crystal  space group  case  method  calculated band gap [eV]
In<sub>3</sub>ScO<sub>6</sub>  R3, rhombohedral  same cell size and shape as In<sub>3</sub>AlO<sub>6</sub>  PBE  2.44
CSi<sub>2</sub>O<sub>6</sub>  C222, orthorhombic  -  GW (G0W0@PBE)  8.81